We ran PBEsol on rescaled r²SCAN geometries on a freestanding 3.05-nm-thick (10-10)-oriented thin film of TaN (P-6m2) (24 atomic layers, unlike faces with the top one Ta-terminated, 300 K, current along [1-210]) (remark: not checked against measurements) and found that its ballistic electrical conductance per unit width with a rigid -0.2 eV shift of the Fermi level is 13.9 G₀/nm, its ballistic electrical conductance per unit width with a rigid -0.1 eV shift of the Fermi level is 13.0 G₀/nm, its ballistic electrical conductance per unit width with a rigid +0.1 eV shift of the Fermi level is 9.11 G₀/nm and its ballistic electrical conductance per unit width with a rigid +0.2 eV shift of the Fermi level is 7.01 G₀/nm.
We ran PBEsol on rescaled r²SCAN geometries on a free-standing 1.84 nm thick (10-10) film of Cu2Al3 (P-3m1) (16 atomic layers, both faces Al-terminated, 300 K, current along [1-210]) (remark: not checked against measurements) and found that its ballistic conductance per unit width is 14.7 G₀/nm, its conductance per unit cross-section in the ballistic limit is 0.616 ×10¹⁵ S/m², its area-normalized ballistic conductance relative to bulk is 1.06 and its conductivity relative to bulk at the same constant relaxation time is 0.838.
We ran RPBE on rescaled r²SCAN geometries on a freestanding 2.08-nm-thick (0001)-oriented thin film of Pt2Al3 (P-3m1) (20 atomic layers, both faces Al-terminated and cut 0.97 Å above the next Pt layer, 300 K, current along [11-20]) (remark: not checked against measurements) and found that its ballistic electrical conductance per unit width with a rigid -0.2 eV shift of the Fermi level is 13.9 G₀/nm, its ballistic electrical conductance per unit width with a rigid -0.1 eV shift of the Fermi level is 13.2 G₀/nm, its ballistic electrical conductance per unit width with a rigid +0.1 eV shift of the Fermi level is 11.7 G₀/nm and its ballistic electrical conductance per unit width with a rigid +0.2 eV shift of the Fermi level is 11.0 G₀/nm.
We ran RPBE on rescaled r²SCAN geometries on a free-standing 0.65 nm thick (11-20) film of MoP (P-6m2) (4 atomic layers, with 5.6 N atoms/nm² adsorbed in an ordered layer on the top face, 300 K, current along [0001]) (remark: not checked against measurements; functionals differ widely on its moments) and found that its ballistic electrical conductance per unit width with a rigid -0.2 eV shift of the Fermi level is 4.46 G₀/nm, its ballistic electrical conductance per unit width with a rigid -0.1 eV shift of the Fermi level is 5.01 G₀/nm, its ballistic electrical conductance per unit width with a rigid +0.1 eV shift of the Fermi level is 5.08 G₀/nm and its ballistic electrical conductance per unit width with a rigid +0.2 eV shift of the Fermi level is 4.65 G₀/nm.
We ran PBEsol on rescaled r²SCAN geometries on a free-standing 1.83 nm thick (001) film of ZrSi2 (Cmcm) (10 atomic layers, 300 K, current along [100]) (remark: not checked against measurements) and found that its ballistic conductance per unit width is 5.96 G₀/nm, its conductance per unit cross-section in the ballistic limit is 0.254 ×10¹⁵ S/m², its area-normalized ballistic conductance relative to bulk is 0.747 and its conductivity relative to bulk at the same constant relaxation time is 0.471.
We ran r²SCAN on a free-standing 0.73 nm thick (100) film of PtAl (P213) (6 atomic layers, both faces Al/Pt-terminated and cut 0.92 Å above the next Al/Pt layer, with 4.2 N atoms/nm² adsorbed in an ordered layer on the top face, 300 K, current along the less conductive in-plane <100> axis) (remark: not checked against measurements; the adsorbed layer is unstable against desorbing as molecules) and found that its ballistic conductance per unit width is 2.98 G₀/nm, its conductance per unit cross-section in the ballistic limit is 0.316 ×10¹⁵ S/m², its area-normalized ballistic conductance relative to bulk is 1.56, its conductivity relative to bulk at the same constant relaxation time is 1.06 and its fraction of the adsorbate-free film's ballistic conductance along the same lattice direction is 0.679.
When a free-standing 1.74 nm thick (110) film of TaC (Fm-3m) (11 atomic layers, 300 K, current along [001]) is calculated with r²SCAN (remark: not checked against measurements), the ballistic conductance per unit width is 17.7 G₀/nm, the conductance per unit cross-section in the ballistic limit is 0.788 ×10¹⁵ S/m², the area-normalized ballistic conductance relative to bulk is 0.837 and the conductivity relative to bulk at the same constant relaxation time is 0.650.
We ran RPBE on rescaled r²SCAN geometries on a freestanding 0.43-nm-thick (10-11)-oriented thin film of TaSi2 (P6222) (11 atomic layers, both faces Si-terminated and cut 0.67 Å above the next Si layer, 300 K, current along [11-2-3]) (remark: not checked against measurements; functionals differ widely on its moments) and found that its ballistic electrical conductance per unit width with a rigid -0.2 eV shift of the Fermi level is 1.89 G₀/nm, its ballistic electrical conductance per unit width with a rigid -0.1 eV shift of the Fermi level is 1.91 G₀/nm, its ballistic electrical conductance per unit width with a rigid +0.1 eV shift of the Fermi level is 1.63 G₀/nm and its ballistic electrical conductance per unit width with a rigid +0.2 eV shift of the Fermi level is 1.12 G₀/nm.
When a freestanding 2.32-nm-thick (0001)-oriented thin film of VSi2 (P6222) (11 atomic layers, 300 K, current along [10-10]) is calculated with PBEsol on rescaled r²SCAN geometries (remark: not checked against measurements), the ballistic conductance per unit width is 10.9 G₀/nm, the conductance per unit cross-section in the ballistic limit is 0.363 ×10¹⁵ S/m², the area-normalized ballistic conductance relative to bulk is 0.856, the conductivity relative to bulk at the same constant relaxation time is 0.782 and the percentage of ballistic conductance carried by majority-spin electrons is 49 %.
When a freestanding 2.32-nm-thick (0001)-oriented thin film of Ti (P63/mmc) (10 atomic layers, 300 K, current along [11-20]) is calculated with r²SCAN (remark: not checked against measurements; magnetic here, unlike the bulk, perhaps spuriously; functionals differ widely on its moments), the ballistic electrical conductance per unit width with a rigid -0.2 eV shift of the Fermi level is 15.0 G₀/nm, the ballistic electrical conductance per unit width with a rigid -0.1 eV shift of the Fermi level is 15.2 G₀/nm, the ballistic electrical conductance per unit width with a rigid +0.1 eV shift of the Fermi level is 19.9 G₀/nm and the ballistic electrical conductance per unit width with a rigid +0.2 eV shift of the Fermi level is 25.8 G₀/nm.
We ran RPBE on rescaled r²SCAN geometries on a freestanding 0.67-nm-thick (0001)-oriented thin film of Re (P63/mmc) (3 atomic layers, 300 K, current along [11-20]) (remark: not checked against measurements) and found that its ballistic electrical conductance per unit width with a rigid -0.2 eV shift of the Fermi level is 13.7 G₀/nm, its ballistic electrical conductance per unit width with a rigid -0.1 eV shift of the Fermi level is 14.8 G₀/nm, its ballistic electrical conductance per unit width with a rigid +0.1 eV shift of the Fermi level is 14.1 G₀/nm and its ballistic electrical conductance per unit width with a rigid +0.2 eV shift of the Fermi level is 12.7 G₀/nm.
When a free-standing 1.11 nm thick (001) film of NiSi (Pnma) (16 atomic layers, both faces Si-terminated and cut 0.59 Å above the next Ni layer, with 5.9 H atoms/nm² adsorbed in an ordered layer on the top face, 300 K, current along [100]) is calculated with RPBE on rescaled r²SCAN geometries (remark: not checked against measurements), the ballistic conductance per unit width is 5.30 G₀/nm, the conductance per unit cross-section in the ballistic limit is 0.363 ×10¹⁵ S/m², the area-normalized ballistic conductance relative to bulk is 0.569, the conductivity relative to bulk at the same constant relaxation time is 0.297 and the fraction of the adsorbate-free film's ballistic conductance along the same lattice direction is 0.890.
When a free-standing 0.22 nm thick (0001) film of NbSi2 (P6222) (1 atomic layer, 300 K, current along [10-10]) is calculated with r²SCAN (remark: not checked against measurements; magnetic here, unlike the bulk, perhaps spuriously; another spin state competes), the ballistic conductance per unit width is 4.12 G₀/nm, the conductance per unit cross-section in the ballistic limit is 1.45 ×10¹⁵ S/m², the area-normalized ballistic conductance relative to bulk is 4.22, the conductivity relative to bulk at the same constant relaxation time is 6.27 and the percentage of ballistic conductance carried by majority-spin electrons is 29 %.
When a freestanding 1.12-nm-thick (110)-oriented thin film of W (Im-3m) (5 atomic layers, with 7 H atoms/nm² adsorbed in an ordered layer on the top face, 300 K, current along [001]) is calculated with PBEsol + non-self-consistent spin-orbit coupling on rescaled r²SCAN geometries (remark: not checked against measurements), the ballistic conductance per unit width is 13.9 G₀/nm, the conductance per unit cross-section in the ballistic limit is 0.965 ×10¹⁵ S/m², the area-normalized ballistic conductance relative to bulk is 1.08, the conductivity relative to bulk at the same constant relaxation time is 0.766 and the fraction of the adsorbate-free film's ballistic conductance along the same lattice direction is 0.860.
We ran PBEsol on rescaled r²SCAN geometries on a freestanding 0.59-nm-thick (001)-oriented thin film of TaAs (I41md) (4 atomic layers, unlike faces with the top one Ta-terminated, with 8.4 H atoms/nm² adsorbed in an ordered layer on the top face, 300 K, current along the less conductive in-plane <100> axis) (remark: not checked against measurements; functionals differ widely on its moments) and found that its ballistic electrical conductance per unit width with a rigid -0.2 eV shift of the Fermi level is 3.41 G₀/nm, its ballistic electrical conductance per unit width with a rigid -0.1 eV shift of the Fermi level is 2.63 G₀/nm, its ballistic electrical conductance per unit width with a rigid +0.1 eV shift of the Fermi level is 3.23 G₀/nm and its ballistic electrical conductance per unit width with a rigid +0.2 eV shift of the Fermi level is 2.07 G₀/nm.
We ran RPBE on rescaled r²SCAN geometries on a freestanding 2.87-nm-thick (100)-oriented thin film of ScAl (Pm-3m) (17 atomic layers, both faces Al-terminated, 300 K, current along [011]) (remark: not checked against measurements) and found that its ballistic conductance per unit width is 14.9 G₀/nm, its conductance per unit cross-section in the ballistic limit is 0.398 ×10¹⁵ S/m², its area-normalized ballistic conductance relative to bulk is 1.03 and its conductivity relative to bulk at the same constant relaxation time is 0.970.
When a free-standing 0.45 nm thick (100) film of HfN (Fm-3m) (2 atomic layers, 300 K, current along [011]) is calculated with RPBE on rescaled r²SCAN geometries (remark: not checked against measurements), the ballistic electrical conductance per unit width with a rigid -0.2 eV shift of the Fermi level is 7.10 G₀/nm, the ballistic electrical conductance per unit width with a rigid -0.1 eV shift of the Fermi level is 7.53 G₀/nm, the ballistic electrical conductance per unit width with a rigid +0.1 eV shift of the Fermi level is 7.19 G₀/nm and the ballistic electrical conductance per unit width with a rigid +0.2 eV shift of the Fermi level is 7.37 G₀/nm.
We ran PBEsol on rescaled r²SCAN geometries on a freestanding 0.65-nm-thick (110)-oriented thin film of Ru2Al3 (I4/mmm) (3 atomic layers, 300 K, current along [1-1-1]) (remark: not checked against measurements) and found that its ballistic electrical conductance per unit width with a rigid -0.2 eV shift of the Fermi level is 3.89 G₀/nm, its ballistic electrical conductance per unit width with a rigid -0.1 eV shift of the Fermi level is 4.46 G₀/nm, its ballistic electrical conductance per unit width with a rigid +0.1 eV shift of the Fermi level is 4.47 G₀/nm and its ballistic electrical conductance per unit width with a rigid +0.2 eV shift of the Fermi level is 4.53 G₀/nm.
When a freestanding 0.8-nm-thick (111)-oriented thin film of Ni (Fm-3m) (4 atomic layers, 300 K, current along [10-1]) is calculated with RPBE on rescaled PBEsol geometries (remark: not checked against measurements), the ballistic conductance per unit width is 15.6 G₀/nm, the conductance per unit cross-section in the ballistic limit is 1.48 ×10¹⁵ S/m², the area-normalized ballistic conductance relative to bulk is 0.847, the conductivity relative to bulk at the same constant relaxation time is 0.894 and the percentage of ballistic conductance carried by majority-spin electrons is 35 %.
We ran PBEsol on rescaled r²SCAN geometries on a freestanding 1.39-nm-thick (111)-oriented thin film of TiAl (P4/mmm) (indices of the four-atom cell, 6 atomic layers, 300 K, current along [1-10]) (remark: not checked against measurements; a lower magnetic state may have been missed) and found that its ballistic conductance per unit width is 10.2 G₀/nm, its conductance per unit cross-section in the ballistic limit is 0.570 ×10¹⁵ S/m², its area-normalized ballistic conductance relative to bulk is 0.643, its conductivity relative to bulk at the same constant relaxation time is 0.435 and its percentage of ballistic conductance carried by majority-spin electrons is 44 %.
When a freestanding 3.07-nm-thick (100)-oriented thin film of CoSi (P213) (56 atomic layers, both faces Co/Si-terminated and cut 1.32 Å above the next Co/Si layer, 300 K, current along the less conductive in-plane <100> axis) is calculated with RPBE on rescaled r²SCAN geometries (remark: not checked against measurements; functionals differ widely on its moments; very sensitive to the Fermi level), the ballistic conductance per unit width is 4.97 G₀/nm, the conductance per unit cross-section in the ballistic limit is 0.123 ×10¹⁵ S/m², the area-normalized ballistic conductance relative to bulk is 1.64, the conductivity relative to bulk at the same constant relaxation time is 1.30 and the percentage of ballistic conductance carried by majority-spin electrons is 67 %.
We ran RPBE on rescaled r²SCAN geometries on a freestanding 0.65-nm-thick (0001)-oriented thin film of Os (P63/mmc) (3 atomic layers, with 7.7 Cl atoms/nm² adsorbed in an ordered layer on the top face, 300 K, current along [1-100]) (remark: not checked against measurements; the adsorbed atoms are so close that they probably repel and overlap) and found that its ballistic electrical conductance per unit width with a rigid -0.2 eV shift of the Fermi level is 10.7 G₀/nm, its ballistic electrical conductance per unit width with a rigid -0.1 eV shift of the Fermi level is 10.3 G₀/nm, its ballistic electrical conductance per unit width with a rigid +0.1 eV shift of the Fermi level is 9.98 G₀/nm and its ballistic electrical conductance per unit width with a rigid +0.2 eV shift of the Fermi level is 10.0 G₀/nm.
We ran PBEsol on rescaled r²SCAN geometries on a freestanding 1.47-nm-thick (0001)-oriented thin film of Ta2N (P-3m1) (9 atomic layers, both faces Ta-terminated and cut 1.26 Å above the next N layer, 300 K, current along [11-20]) (remark: not checked against measurements) and found that its ballistic electrical conductance per unit width with a rigid -0.2 eV shift of the Fermi level is 13.0 G₀/nm, its ballistic electrical conductance per unit width with a rigid -0.1 eV shift of the Fermi level is 11.5 G₀/nm, its ballistic electrical conductance per unit width with a rigid +0.1 eV shift of the Fermi level is 9.24 G₀/nm and its ballistic electrical conductance per unit width with a rigid +0.2 eV shift of the Fermi level is 10.3 G₀/nm.
When a freestanding 1.91-nm-thick (001)-oriented thin film of RhSi (Pnma) (24 atomic layers, both faces Si-terminated and cut 0.93 Å above the next Rh layer, 300 K, current along [100]) is calculated with PBEsol + non-self-consistent spin-orbit coupling on rescaled r²SCAN geometries (remark: not checked against measurements), the ballistic electrical conductance per unit width with a rigid -0.2 eV shift of the Fermi level is 3.76 G₀/nm, the ballistic electrical conductance per unit width with a rigid -0.1 eV shift of the Fermi level is 2.33 G₀/nm, the ballistic electrical conductance per unit width with a rigid +0.1 eV shift of the Fermi level is 3.61 G₀/nm and the ballistic electrical conductance per unit width with a rigid +0.2 eV shift of the Fermi level is 4.57 G₀/nm.